Computed values

Formula & Space group & Case & Functional & Remark & Result \\
\hline
MgCu$_2$SiTe$_4$ & Pmn2$_1$, #31 & - & r2SCAN & - & formation energy from the elements -0.3 eV/atom \\
NiAs-type CuSn & P6$_{3}$/mmc & Cu-site Fe (FeCu), 1 in 16 & r2SCAN & - & cell length a 4.132 angstrom; c lattice constant 5.029 angstrom; average distance from the dopant site to its 8 nearest neighbors 2.646 angstrom; relative change in mean atomic volume -0.029 % \\
Ag$_{5}$InZn & P4/mmm & In-site Si (SiIn), 1 in 4 & BEEF-vdW & doubtful: it includes the strain energy of another functional's geometry & ΔE$_{sub}$ 1.0 eV \\
AsCuHfSi & P4/nmm & (1 0 0) slab, 7.2 Å film & PBEsol & - & density of states within about 0.2 eV of the Fermi energy 0.491 states/eV per atom \\
Au$_{8}$CuSn$_{2}$ & C2/m & - & WC & - & density of states within about 0.4 eV of the Fermi energy 0.321 states/eV per atom \\
ordered Ga$_{0.875}$Al$_{0.125}$As & Cm & neutral As-on-Ga antisite defect (AsGa) (site 3 of 7), 48-atom cell & r2SCAN & - & total spin moment m$_{s}$ of the cell 0.000 Bohr magnetons; largest local spin magnetic moment μ$_{spin}$ 0.000 Bohr magnetons \\
CGe$_{7}$ & R3m & under -1.6% of biaxial strain in the (111) plane & SCAN & - & density of states within about 0.4 eV of the Fermi energy 0.095 states/eV per atom \\
CoRhTaZn & I$\bar{4}$m2 & (1 0 0) slab, 6.0 Å film & HSE06 & - & work function φ 4.6 eV \\